crystal & space group & system & theory & remark & result & experimental value \\
\hline
Ho$_8$Bi$_3$O$_8$Te & C2/m, no. 12 & - & r²SCAN, for the best-conducting or the mean polarisation & - & energy of the lowest plasmon for the best-conducting or the mean polarisation 1.94 eV & - \\
titanium niobium oxide (TiNb$_2$O$_3$) & P4/mmm, no. 123 & - & r²SCAN+U, with independent particles & - & film's extinction coefficient k at 365 nm 2.19; film's refractive index n at 365 nm 1.97 & - \\
titanium tungsten oxide (TiWO$_5$) & Cm, no. 8 & - & r²SCAN+U & without LO-TO splitting & top optical phonon 894 cm-1 & - \\
InAlTe2I2 & Pc & - & r²SCAN+rVV10 with independent particles and HSE06's gap, at 589 nm & - & birefringence at 589 nm, if that lies below the direct gap 0.071; refractive index at 589 nm, if that lies below the direct gap 2.69 & - \\
Zr3Te2 & I4/mmm & - & r²SCAN+D4 & - & density 6.75 g/cm³; energy above competing phases 37 meV/atom; states at Fermi level 0.37 per eV per atom & - \\
cadmium beryllium telluride (Cd$_3$Be$_{11}$Te$_{14}$) & P-4m2, no. 115 & - & r²SCAN+rVV10 & - & volume 25 Å³/atom & - \\
LiZn2GeO4 & I-42m & - & PBEsol with the coupling to phonons & - & Sommerfeld coefficient γ 4.80 mJ/(mol K²) & - \\
Ge4SiTe5 & R3m & - & r²SCAN+rVV10 & - & energy of formation 0.0 eV/atom & - \\
(B3P4H16)(BF4) & P1 & - & r²SCAN+rVV10 & - & density 1.47 g/cm³; energy above competing phases 1 meV/atom; cohesive energy 3.57 eV/atom & - \\
yttrium aluminum carbide (Y$_2$Al$_2$C$_3$) & R-3m, no. 166 & - & r²SCAN & - & energy of formation -0.5 eV/atom & - \\
lithium copper germanide (Li$_5$Cu$_2$Ge$_2$) & P-3m1, no. 164 & spin-orbit: if heavy & phonons alone in r²SCAN, at 300 K & - & phonon-limited resistivity at 300 K in r2SCAN, with any correction for spin-orbit coupling 10.64 μΩ cm; mean free path of electrons at 300 K in r2SCAN, with any correction for spin-orbit coupling 21.0 nm & - \\
LiAgCdSnSe$_4$ & Pc, no. 7 & - & r²SCAN & - & volume 27 Å³/atom & - \\
ErCl3 & C2/m & - & r²SCAN+rVV10 & - & energy of formation -2.7 eV/atom & ErCl3 (γ): formation enthalpy -231.8 kcal/mol, or -2.513 eV/atom (298 K) \\
lead beryllium oxide (Pb$_2$Be$_4$O$_7$) & P6$_3$mc, no. 186 & - & r²SCAN, harmonic & - & lowest optical phonon at Γ (negative if imaginary) by r2SCAN 35 cm⁻¹; highest phonon at Γ without the LO shift by r2SCAN 895 cm⁻¹; lowest phonon among the waves that double the cell (negative if imaginary) by r2SCAN 26 cm⁻¹; most imaginary phonon (negative, or 0 if there is none) by r2SCAN 0 cm⁻¹; top of the phonon spectrum by r2SCAN 911 cm⁻¹; mean phonon frequency by r2SCAN 463 cm⁻¹ & - \\
Ca$_3$YMg$_2$C$_6$P$_4$ & P3m1, no. 156 & - & r²SCAN & - & bulk modulus 85 GPa & - \\
monoclinic Sr4Dy4AgCu2AuTe6Se6 & Pm & - & r²SCAN+rVV10 & - & shear modulus 26 GPa; Young's modulus 67 GPa & - \\